1. reaction Ni(tmeda)Cl2(g) + 5/4 Si2H6(g) → NiSi2(s) + tmeda(g) + 1/2 SiCl4(g) + 15/4 H2(g), tmeda: tetramethylethylenediamine: r2SCAN+rVV10//rev-vdW-DF2 (remark: this method missed its lab check, putting depositions too far uphill) electronic reaction energy ΔEr -1.84 eV, Gibbs free energy of reaction at 200 °C and 1 bar partial pressure of each gas -3.68 eV, Gibbs free energy of reaction at 300 °C and 1 bar partial pressure of each gas -4.01 eV, Gibbs free energy of reaction at 400 °C and 1 bar partial pressure of each gas -4.35 eV